First-principles data

Formula  Space group  System  Theory  Relative volume change at 12% compressive strain [%]
titanium aluminide  P4/mmm  CuAu-type (L1_0), uniaxial-stress compression along [110]  DFT (r2SCAN)  -6.3